compound  space group  case  functional  calculated direct band gap [eV]
Ga6PAs5  Cm  (010) slab, slab thickness = 17.9 Å  PBEsol+D3(BJ)  1.006